{"formula": "(100) perovskite MnGdO3 surface", "xc": "r2SCAN", "remark": "on (100), O next to Gd and Mn, H to O", "energy of H2O's fragments side by side in the try's functional [eV]": -1.54}